Simulation summary

* CaPtGa2 [Cmcm]: r²SCAN lattice constant a 4.253 Å, b 10.24 Å, length of lattice vector c 7.010 Å, density 8.146 g/cm3, mean nearest-neighbour distance 2.667 Å, shortest interatomic contact 2.593 Å